[GGA-PBE] BaSrTi2O6 in I4mm, +3% shear strain between [001] and [100] (remark: doubtful: the reference from which the result counts may be unsound): energy relative to the unstrained cell = 1.790 meV/atom
[LDA] orthorhombic MgBaLi₄Si₂ in Pmm2, -2.4% (100) biaxial strain: energy relative to the unstrained cell = 5.423 meV/atom, mean in-plane stress, positive in tension = -1.944 GPa
[GGA-PBEsol] orthorhombic InSc₄YN₆ in Amm2, -2.4% (001) biaxial strain: energy relative to the unstrained cell = 11.51 meV/atom, mean in-plane stress, positive in tension = -5.462 GPa
[GGA-PBE] tetragonal Ti₂CaBaO₆ in P4/mmm, [001] axis strained uniaxially by +2%: energy relative to the unstrained cell = 3.659 meV/atom, uniaxial stress, positive in tension = 4.582 GPa
[AM05] trigonal HgCdSTe in P3m1, [0001] axis strained uniaxially by +1.2%: energy relative to the unstrained cell = 0.718 meV/atom, uniaxial stress, positive in tension = 0.773 GPa
[GGA-PBE] hexagonal AlGaAg₂O₄ in P6̄m2, -1.6% (101̄0) biaxial strain: energy relative to the unstrained cell = 7.272 meV/atom, mean in-plane stress, positive in tension = -6.094 GPa
[GFN1-xTB (tight binding)] C, two-dimensional (2D) nanosheet, biaxial strain ε∥ = +4.8%: energy relative to the unstrained cell = 158.3 meV/atom, mean in-plane stress, positive in tension = 18.04 N/m
[Tersoff (force field)] 2H-Si₀.₅Ge₀.₅, -2.25% [11̄00] uniaxial strain, lateral dimensions fixed: energy relative to the unstrained cell = 5.732 meV/atom, uniaxial stress, positive in tension = -3.860 GPa
[PET-OMat-S (machine-learned potential)] cubic SrTiO3 in Pm-3m, +2% biaxial strain in the (110) plane: energy relative to the unstrained cell = 10.15 meV/atom, mean in-plane stress, positive in tension = 6.420 GPa
[SevenNet-0 (machine-learned potential)] tetragonal Ni₃CoGe₂Si₂ in P4mm, [001] axis strained uniaxially by +1.6%: energy relative to the unstrained cell = 2.333 meV/atom, uniaxial stress, positive in tension = 3.625 GPa
[rev-vdW-DF2] trigonal Ge₂SbGaTe₅ in P3m1, +3% equibiaxial strain in (0001), other strain components zero: energy relative to the unstrained cell = 14.18 meV/atom, mean in-plane stress, positive in tension = 2.538 GPa
[GGA-PBEsol] cubic ordered Mg₀.₇₅Cd₀.₂₅O in Pm3̄m, +2% equibiaxial strain in (001), other strain components zero: energy relative to the unstrained cell = 8.405 meV/atom, mean in-plane stress, positive in tension = 6.327 GPa
[PET-OMat-S (machine-learned potential)] orthorhombic Ti₄HfC₂N₃ in Imm2, +1% (001) biaxial strain: energy relative to the unstrained cell = 3.588 meV/atom, mean in-plane stress, positive in tension = 5.475 GPa
[Tersoff (force field)] monoclinic CSi₇ in Cm, +1.5% equibiaxial strain in (001), other strain components zero: energy relative to the unstrained cell = 5.949 meV/atom, mean in-plane stress, positive in tension = 3.614 GPa
[GGA-PBE] trigonal Ga₃PAs₂ in P3m1, +0.5% (0001) biaxial strain: energy relative to the unstrained cell = 0.549 meV/atom, mean in-plane stress, positive in tension = 0.765 GPa
[GGA-PBE] orthorhombic SnAg₃, +1.5% (010) biaxial strain (remark: doubtful): energy relative to the unstrained cell = 3.188 meV/atom